First-principles data

| formula | symmetry | system | functional | remark | result |
|---|---|---|---|---|---|
| CH$_{3}$CH(ads) → CH$_{2}$CH(ads) + H(ads) on the Mo(321) surface | - | - | rev-vdW-DF2 | this method missed its lab check | activation barrier from the adsorbed reactant 0.19 eV |
| single gas-phase pair of neutral N and As atoms | - | lowest-lying state found, measured from the free-atom dissociation limit | scalar-relativistic Hartree-Fock | not checked against measurements | interaction energy (1.5 Å apart) -0.149 eV |
| amorphous SiO$_{2}$ surface at a coverage of 4.1 OH per nm² | - | C atom (in C12H14Hf; bonded to 3 C and Hf; one of 2 alike) of the adsorbed product of the step O-H* + O-Hf(MeCp)2(OMe)* → (O)2Hf(MeCp)2* + MeOH (earlier: Hf(MeCp)2Me(OMe) binds at O-H and loses Me as CH4), θ = 0.69 nm⁻² | PBEsol ΔSCF on r²SCAN+rVV10 geometries | its lab check passed, but had no case like this; one small patch, and a learned potential made the glass; the surface is metastable, as it has a lower form; the product may have lower forms | core-level C 1s binding energy (from the vacuum level of the adsorbate-free surface, calibrated to one measured line) 290.40 eV |
| Au adatom on a free-standing 1H-TaS$_{2}$ monolayer with a V_S2 column vacancy (top and bottom S of the same column missing) | - | - | RPBE on rev-vdW-DF2 geometries | not checked against measurements; leaving the opening costs more | barrier to pass through the sheet from where it lands 1.36 eV |
| CH$_{3}$CCH surface species on a NbSi$_{2}$(10$\bar{1}$2) slab with silicon termination | - | - | RPBE//rev-vdW-DF2 | the same calculation in rev-vdW-DF2 missed its lab check on binding energies | harmonic free energy of adsorption at 10 Pa (200 °C) -0.42 eV; harmonic free energy of adsorption at 10 Pa (300 °C) -0.14 eV; harmonic free energy of adsorption at 10 Pa (400 °C) 0.13 eV |
| Si(111) whose top-layer Si atoms each carry one F | - | etch step (*Si)3Si• + IF5(g) → (*Si)3SiF + IF4(g) (the dangling bond taking F from IF5), 1.15 nm² slab cell | r²SCAN+rVV10 | - | Si-F distance at the transition state (a bond that the reaction forms) 2.17 Å; F-I distance at the transition state (a bond that the reaction breaks) 2.08 Å; lower bound on the transition state's imaginary frequency 320 cm-1 |
| gas-phase dissociative ionization e⁻ + TiMeCl3 → TiMeCl2 + Cl⁺ + 2 e⁻ | - | - | CCSD(T)//ωB97X-D3(BJ) | not checked against measurements; some of this molecule's thresholds have a large triples correction | thermochemical threshold energy at 0 K 17.24 eV |
| TaN | P$\bar{6}$m2 | WC-type, (0001)[2$\bar{1}$$\bar{1}$0] shear, other stress components relaxed | r2SCAN | - | volume change (at 1.4% shear strain) 0.0 %; volume change (at 3.5% shear strain) 0.1 %; volume change (at 7% shear strain) 0.4 %; volume change (at 10.5% shear strain) 0.9 %; volume change (at 14% shear strain) 1.6 % |
| amorphous InGaZnO$_{4}$ (a-InGaZnO$_{4}$) | - | O atom (bonded to 1 In, 1 Ga and 2 Zn; 3.53 Å from the defect) at an O vacancy holding one H (charge +1; as H on metal; the missing O was bonded to 1 In, 1 Ga and 1 Zn; nearest metals Ga at 2.0 Å, Zn at 2.0 Å, In at 2.5 Å, Zn at 3.2 Å and In at 3.4 Å) | LAK on r²SCAN geometries | such values missed their lab check; a learned potential made the glass | quadrupole coupling C_Q of ¹⁷O -2.03 MHz |
| the gas-phase reaction [Mg(iBu)2]2 → 2 Mg(iBu)2 | - | - | r²SCAN-D4//PBE0-D3(BJ) | not checked against measurements | dissociation enthalpy at 298 K 115.9 kJ/mol |
| gaseous ReO⁺ | - | quintet, cation of: rhenium monoxide | ωB97X-D3(BJ) | a ground state's spin is unsure | zero-point energy 0.066 eV; harmonic wavenumber 1065 cm-1 |
| ZrO$_{2}$ in the tetragonal P42/nmc phase | - | epitaxially strained to the (011) plane of the polar phase at -1% biaxial strain, in its own lowest-energy orientation | PBEsol | the same calculation in r2SCAN+rVV10 missed its lab check | mean static permittivity (at fixed strain) 55.5; static permittivity normal to the film (at fixed strain, with its fourfold axis in the film's plane) 94.5; lowest principal static permittivity (at fixed strain) 19.4; middle principal static permittivity (at fixed strain) 52.5; highest principal static permittivity (at fixed strain) 94.5 |
| single gas-phase pair of neutral Ga and Ge atoms | - | lowest-energy spin-unrestricted solution found | scalar-relativistic r²SCAN | - | net number of unpaired spins (2 Å apart) 3; net number of unpaired spins (2.2 Å apart) 3 |
| MoF$_{4}$(OH) → MoF$_{3}$(OH) + F (gas phase) | - | - | B2GP-PLYP-D3(BJ)//ωB97X-D3(BJ) | not checked against measurements | bond dissociation energy at 0 K 4.33 eV |
| amorphous GaZnO_x (Ga/Zn = 1/5) | - | Zn atom (with a share of the trapped electrons; neighbours O at 2.02, 2.03 and 2.10 Å; nearest metal Ga at 2.52 Å; 1.68 Å from the defect) at an O vacancy (charge 0; the missing O was bonded to 1 Ga and 2 Zn; nearest metals Ga at 1.6 Å, Zn at 1.7 Å, Zn at 2.4 Å, Zn at 2.8 Å and Zn at 2.8 Å) | HSE06 ΔSCF on r²SCAN geometries | not checked against measurements; a learned potential made the glass | core-level Zn 2p binding-energy shift (relative to its element's mean in the defect-free film) -0.57 eV |
| aqueous-phase acidic Si–F hydrolysis with H$_{3}$O⁺ in a SiH(SiH$_{3}$)$_{2}$–F cluster representing silicon after halogen etching | - | associative attack at 1 molar etchant, with 3 more water molecules included explicitly | DLPNO-CCSD(T)/CBS//B3LYP-D4 plus ωB97M-V/SMD solvation | this method missed its lab check; probably too high, as the hydronium must stay beside the bond | Gibbs energy barrier at 25 °C (largest rise from the reactants or any minimum reached first) 99.6 kJ/mol; log10 of the Eyring rate per bond in s⁻¹ (25 °C, 1 mol/L of etchant) -4.7 |